Calculated properties

LAK gives the Na_Si defect in dizirconium silicide (I4/mcm) (with 25% sodium) a D(E) averaged from about 0.4 eV below to about 0.4 eV above E_F of 0.614 states/eV per atom. MS0 predicts that a (100) slab of copper(II) cyanamide (Cmcm) (4.5 Å thin film) has a D(E) averaged from about 0.4 eV below to about 0.4 eV above E_F of 0.440 states/eV per atom. DFT-PBEsol gives a neutral Al-on-Mo antisite (next to 9 Al and 3 Co) in Mo2CoAl9 (P1) (36-atom cell) a D(E) averaged from about 0.4 eV below to about 0.4 eV above E_F of 0.431 states/eV per atom, an electron spin polarization in an energy window around E_F of -4.03 %, a M_tot per cell of 0.903 μ_B and a max. atomic spin moment m_s of 0.217 μ_B. DFT-PBEsol gives the As_N defect (site 1 of 2) in Mo₃N₆NbTi₂ (R3) (on 1 of 24 sublattice sites) a D(E) averaged from about 0.4 eV below to about 0.4 eV above E_F of 0.353 states/eV per atom. OFR2 predicts that the Pt_Pd defect in Pd₃Te₈ (R3̄) (on 1 of 9 sublattice sites) has a D(E) averaged from about 0.4 eV below to about 0.4 eV above E_F of 0.534 states/eV per atom. HISS gives Ge₃Si₅Ti₇W (Pm) a D(E) averaged from about 0.4 eV below to about 0.4 eV above E_F of 0.374 states/eV per atom. DFT-HSE06 predicts that CuPtSb (F4̄3m) has a D(E) averaged from about 0.4 eV below to about 0.4 eV above E_F of 0.387 states/eV per atom. r²SCAN+SOC predicts that the Sn_S defect (site 2 of 3) in C₃Cu₂S₃ (P1̄) (on 1 of 12 sublattice sites) has a D(E) averaged from about 0.4 eV below to about 0.4 eV above E_F of 0.234 states/eV per atom. r²SCAN-L predicts that MgN₆Sc₅ (C2/m) has a D(E) averaged from about 0.4 eV below to about 0.4 eV above E_F of 0.362 states/eV per atom. SOGGA11 gives a neutral Ba interstitial in Ba2PtZn3Ga4 (P-4m2) (30-atom cell) a D(E) averaged from about 0.4 eV below to about 0.4 eV above E_F of 0.500 states/eV per atom. r²SCAN-L predicts that C₂TaZr₂ (C2/c) has a D(E) averaged from about 0.4 eV below to about 0.4 eV above E_F of 0.393 states/eV per atom. DFT-PBEsol gives Ga₂GeMn₂ (P3̄m1) a D(E) averaged from about 0.4 eV below to about 0.4 eV above E_F of 0.611 states/eV per atom, an electron spin polarization in an energy window around E_F of 17.33 % and a max. atomic spin moment m_s of 1.936 μ_B. DFT-r2SCAN predicts that C₂La₃N₃Rh₂ (I4/mmm) has a D(E) averaged from about 0.4 eV below to about 0.4 eV above E_F of 0.264 states/eV per atom. mBEEF gives Ti5Cu3 (Im-3m) (remark: doubtful: the average over energy may be far from the value at the Fermi level itself, and can even change the other way) a D(E) averaged from about 0.4 eV below to about 0.4 eV above E_F of 1.501 states/eV per atom. OFR2 gives Au substituting for Pd in Rh7Pd (Fm-3m) (1 in 4) a D(E) averaged from about 0.4 eV below to about 0.4 eV above E_F of 1.551 states/eV per atom. r²SCAN+SOC gives GaGe₇Ti₄ (C2) a D(E) averaged from about 0.4 eV below to about 0.4 eV above E_F of 0.273 states/eV per atom.